Simulation summary

Sc2GeO5 (space group C2/c, monoclinic), (Ge_Sc + Sc_Ge) defect complex, charge: 0; r2SCAN; defect formation energy E_form of a closely spaced antisite pair: 1.75 eV
Ca3Pd4As4 (space group Immm, orthorhombic), (As_Pd + Pd_As) defect complex, charge: 0; r2SCAN; defect formation energy E_form of a closely spaced antisite pair: 1.12 eV
ScPdPtGa (space group F-43m, cubic), (Pd_Pt + Pt_Pd) defect complex, charge: 0; r2SCAN; defect formation energy E_form of a closely spaced antisite pair: 0.18 eV
MnFe3Co4 (space group Im-3m, cubic), (Fe_Mn + Mn_Fe) defect complex, charge: 0; r2SCAN; defect formation energy E_form of a closely spaced antisite pair: 0.00 eV
γ2-AuZn3, (Au_Zn + Zn_Au) defect complex, charge: 0; r2SCAN; defect formation energy E_form of a closely spaced antisite pair: 0.39 eV
Bi5Fe2O12 (space group C2/m, monoclinic), (Bi_Fe + Fe_Bi) defect complex, charge: 0; r2SCAN+U (remark: Another defect let the crystal relax to a form that is 2 meV per atom lower, so the crystal is unstable at 0 K, and these numbers are for the undistorted form); defect formation energy E_form of a closely spaced antisite pair: 0.48 eV
Ba3Si2B6O16 (space group P-1, triclinic), (B_Si + Si_B) defect complex, charge: 0; r2SCAN; defect formation energy E_form of a closely spaced antisite pair: 0.79 eV
Zr4Co4Si7 (space group I4/mmm), Co and Si on each other's sites, charge: 0; r2SCAN; defect formation energy E_form of a closely spaced antisite pair: 1.85 eV